Formula  Space group  Case  Functional  Remark  Result
In3Ga4P3As4  R3m  point defect V_In× (next to 4 P), calculated in a cell of 42 atoms  HSE06  doubtful  net spin moment of the cell 1 μB
tetragonal strontium titanium oxide  I4/mcm  point defect Cd_Ti, substitution level 1/8  r²SCAN  doubtful: the moment doesn't fit the electron count, so bands are partly filled on this k-mesh  net spin moment of the cell 1.111 μB; largest spin moment on one atom 0.064 μB
magnesium carbodiimide (MgCN2)  R-3m  point defect Ni_Mg, substitution level 1/16  r²SCAN  -  net spin moment of the cell 2 μB; largest spin moment on one atom 1.604 μB
Rb2K2CdP2  R-3m  Sr substituting for Rb, 1 in 8  PBEsol  doubtful: the moment doesn't fit the electron count, so bands are partly filled on this k-mesh  net spin moment of the cell 0.750 μB; largest spin moment on one atom 0.053 μB
Fe3GaSn2  P6/mmm  point defect V_Ga×, calculated in a cell of 36 atoms  r²SCAN  doubtful: the moment doesn't fit the electron count, so bands are partly filled on this k-mesh  net spin moment of the cell 1.426 μB; largest spin moment on one atom 2.645 μB
Zr2Ti2CrN5  I4mm  point defect V_Ti× (site 1 of 2), calculated in a cell of 50 atoms  HSE12s  not the ground state; doubtful  net spin moment of the cell 13.26 μB
CrIn2SbO8  Cmmm  F substituting for O (next to 1 Cr), 1 in 16  PBEsol  -  net spin moment of the cell 3 μB; largest spin moment on one atom 1.308 μB
BaV3O8  P21/m  point defect F_O (site 3 of 6), substitution level 1/32  r²SCAN  -  net spin moment of the cell 5 μB; largest spin moment on one atom 0.770 μB
LaAlSe3  C2/m  As substituting for Se (next to 2 Al), 1 in 18  PBEsol  -  net spin moment of the cell 1 μB; largest spin moment on one atom 0.264 μB
1T-platinum(IV) sulfide  -  point defect Na_Pt, substitution level 1/9  LDA  doubtful  net spin moment of the cell 0.481 μB; largest spin moment on one atom 0.063 μB
KMnCl3  P21/m  neutral F interstitial, 30-atom cell  r2SCAN+rVV10  not the ground state  net spin moment of the cell 29 μB; largest spin moment on one atom 4.452 μB
delafossite copper(I) aluminate  R-3m  point defect Ti_Cu, substitution level 1/13  PBEsol  -  net spin moment of the cell 2.927 μB; largest spin moment on one atom 1.092 μB
KH3Cu2P2O8F2  C2/m  point defect V_H× (1-fold site), calculated in a cell of 36 atoms  SCAN+rVV10  doubtful: the moment doesn't fit the electron count, so bands are partly filled on this k-mesh  net spin moment of the cell 3.5 μB; largest spin moment on one atom 0.789 μB
SnGeSi2O8  P2  neutral Si vacancy (site 2 of 2), 24-atom cell  PBEsol+D3  -  net spin moment of the cell 4 μB; largest spin moment on one atom 0.637 μB
tetradymite (Bi2Te2S)  -  point defect Si_Bi, substitution level 1/14  rVV10  -  net spin moment of the cell 0.926 μB; largest spin moment on one atom 0.180 μB
cotunnite hafnium dioxide  Pnma  point defect W_Hf, substitution level 1/8  TASK  -  net spin moment of the cell 1.998 μB; largest spin moment on one atom 1.615 μB
CaGa4O7  C2/c  point defect P_O (site 1 of 4), substitution level 1/14  LDA  doubtful: the k-mesh, or the interpolation on it, may be too coarse  net spin moment of the cell 0.500 μB; largest spin moment on one atom 0.280 μB
La3O4At  P4/mmm  Ba substituting for La (4-fold site), 1 in 12  r²SCAN  -  net spin moment of the cell 1 μB; largest spin moment on one atom 0.136 μB
Cu2CoGeS4  I-42m  B substituting for Ge, 1 in 4  r²SCAN  not the ground state; doubtful: the moment doesn't fit the electron count, so bands are partly filled on this k-mesh  net spin moment of the cell 11.99 μB; largest spin moment on one atom 2.334 μB
ramsdellite titania  Pnma  point defect P_O (site 1 of 2), substitution level 1/16  r²SCAN  -  net spin moment of the cell 1 μB; largest spin moment on one atom 0.488 μB
Sr2SiS4  Ama2  point defect Li_i×, calculated in a cell of 28 atoms  PBEsol  doubtful  net spin moment of the cell 0.333 μB; largest spin moment on one atom 0.027 μB
K5PtAuO2  P4/mmm  point defect H_i×, calculated in a cell of 36 atoms  PBEsol  -  net spin moment of the cell 1.032 μB; largest spin moment on one atom 0.143 μB
Mg5VO6  C2/m  point defect N_O (site 2 of 2), substitution level 1/18  r2SCAN+D3(BJ)  -  net spin moment of the cell 8 μB; largest spin moment on one atom 2.351 μB
NaAgTl2F6  R3  Cd substituting for Tl (6-fold site), 1 in 6  MS0  -  net spin moment of the cell 1 μB; largest spin moment on one atom 0.601 μB